Calculated properties

## intermetallic Pt5Al (P4/mmm), (1 1 0) face, 5.9 Å thin film
MEAM (force field) results
γ_surf: 2.1 J m⁻²

## Sc3PTe (P21/m), (0 1 0) face, 7.8 Å thin film
DFT-PBEsol results
γ_surf: 1.4 J m⁻²

## intermetallic Zr2Co2Cu (P4/mbm), (1 0 1) face, 12.2 Å thin film
PET-OMat-S (machine-learned potential) results
γ_surf: 1.7 J m⁻²

## Au3Ag4In2 (C2/m), (001) surface, 8.2 Å film
PET-OMat-S (machine-learned potential) results
γ_surf: 0.9 J m⁻²

## Hf5ZrCo4 (P4/mmm), (110) surface, 6.7 Å film
DFT-r2SCAN results
γ_surf: 2.1 J m⁻²

## TaMo3CN (Imm2), (100) surface, 6.4 Å film
DFT-r2SCAN results
γ_surf: 2.1 J m⁻²

## titanium telluride (Ti5Te4) (I4/m), (1 1 0) face, 14.3 Å thin film
DFT-HSE06 results
remark: doubtful: it includes the strain energy of another functional's geometry
γ_surf: 0.4 J m⁻²

## Ba2TiMnSe6 (P-3m1), (10-10) surface, 6.0 Å film
DFT-PBEsol results
remark: not the ground state
γ_surf: 0.3 J m⁻²